Calculated properties

When lithium on the cadmium site in CdHg2S3 (space group P3m1, #156) (1 out of 4) is calculated with PBEsol (remark: doubtful), the net μ_spin per cell is 0.101 Bohr magnetons and the highest spin magnetic moment among all atomic sites is 0.009 Bohr magnetons. When a free-standing 2D crystal of 2H-tin(IV) sulfide (space group P-3m1, #164) (2 layers thick) is calculated with PBE+D3(BJ), the energy of cleavage is 0.34 J m-2. When arsenic(III) oxide (space group Fdd2, #43) is calculated with HSE06@PBE, the calculated smallest valence-to-conduction band gap at the same k-point is 4.584 eV. As measured, As2O3 (monoclinic, P21/c) has a band gap of 4.0 eV. When N3NbTi2 (space group I4/mmm, #139) is calculated with PET-OMat-S (machine-learned potential), the volume is 10.2 A^3/atom.